DFT results

| Compound | Space group | System | Theory | Remark | Result |
|---|---|---|---|---|---|
| ordered AlAs0.5Sb0.5 | P3m1, No. 156 | (11-20) slab, 4.2 Å thick film | PBEsol | - | ionisation energy 5.32 eV |
| Cd8Zn3HgS2Se10 | P1, No. 1 | - | Stillinger-Weber (force field) | - | G_VRH 31.38 GPa; polycrystalline Young's modulus (Hill) 79.73 GPa; highest Γ-point phonon frequency of the simulation cell 362.7 cm-1; mixing enthalpy with respect to Cm Cd4Hg2SSe5 and Cm Cd4Zn2SSe5 0.698 meV/atom; Voigt-Reuss-Hill Poisson ratio ν_VRH 0.270; isotropic aggregate V_P 4.170 km/s |
| WGeSi | I4mm, No. 107 | (110) slab, 9.2 Å thick film | PBE | doubtful: it includes the strain energy of another functional's geometry | surface formation energy 1.97 J/m2 |
| ordered In0.5Ga0.5As0.5Sb0.5 | P3m1, No. 156 | - | PBE | - | N(E) within ~0.4 eV of E_F 0.133 states/eV per atom |
| Pt2Si3C3Sn2 | P3m1, No. 156 | neutral V_C (next to 3 Si), 40-atom simulation cell | PBEsol | - | N(E) within ~0.4 eV of E_F 0.309 states/eV per atom |
| ordered Ga0.6Al0.4P0.8As0.2 | Imm2, No. 44 | neutral V_Ga (next to 1 As and 3 P), 30-site supercell, all Δμ = 0 relative to the elemental phases | LDA | doubtful: it includes the strain energy of another functional's geometry | defect formation enthalpy ΔH_f 4.47 eV |
| Al2NP | P3m1, No. 156 | (11-20) slab, 3.5 Å thick film | PBE | doubtful | electron affinity (EA) 3.16 eV |
| RhCoAl2 | P4/mmm, No. 123 | - | SevenNet-l3i5 (machine-learned potential) | - | G_VRH 71.73 GPa; polycrystalline Young's modulus (Hill) 191.7 GPa; elastic stiffness c11 264.8 GPa; elastic stiffness c12 161.6 GPa; elastic stiffness c13 165.2 GPa; elastic stiffness c33 244.8 GPa |
| MnCo2Pd | P4mm, No. 99 | (110) slab, 3.9 Å thick film | PBE | - | E_vac − E_F 4.54 eV |
| Sc2AlN3 | Immm, No. 71 | (001) slab, 9.2 Å thick film | PBE | - | ionisation energy 3.30 eV |
| Pt2Al3 | P-3m1, No. 164 | (10-10) slab, 11.0 Å thick film | PBE | - | E_vac − E_F 4.67 eV |
| Pb3Sn2S4Se | Cm | Ga substituting for Sn (next to 3 S and 3 Se), 1 in 6 | PBE | - | unit-cell parameter a 7.289 Å; unit cell dimension b 4.215 Å; lattice parameter c 17.43 Å; average of the 6 shortest interatomic distances from the doping site 2.901 Å; relative change in volume per atom -1.469 % |
| SnSSe | Imma, No. 74 | (110) slab, 5.3 Å thick film | r2SCAN | - | average nearest-neighbor distance 2.521 Å; separation of the film's two opposite outermost atomic planes 3.255 Å; shortest nearest-neighbor distance 2.468 Å |
| α-cristobalite silica | P41212, No. 92 | neutral V_O, 24-site supercell, μ_Si at the Si-rich limit | PET-OMat-S (machine-learned potential) | - | defect formation enthalpy ΔH_f 0.87 eV |
| CuI (copper(I) iodide) | P4/nmm, No. 129 | two-dimensional crystal, thickness of 3 layers | LDA | - | effective mass of electrons 0.24 m_e |
| cadmium tin phosphide chalcopyrite | - | (110) slab, 8.3 Å thick film | optB88-vdW | - | ionisation energy 5.35 eV |